| compound | case | theory | remark | mean effective coordination number of Dy | mean bond length of Dy [Å] | mean Bader charge of Dy [e] | shortest distance from Dy to Dy [Å] | shortest distance from Dy to O vacancy [Å] | mean change in the bond vectors far from the dopants [Å] |
|---|---|---|---|---|---|---|---|---|---|
| a free-standing (001) film of 6 cation layers cut from monoclinic (P21/c) HfO2 | 2×1 cell, bare, doped with 2 Dy for Hf and 1 O vacancy per 53 Å² cell, dopants in the middle layers | r2SCAN+rVV10 | not checked against measurements | 6.15 | 2.250 | 2.10 | 5.95 | 2.07 | 0.08 |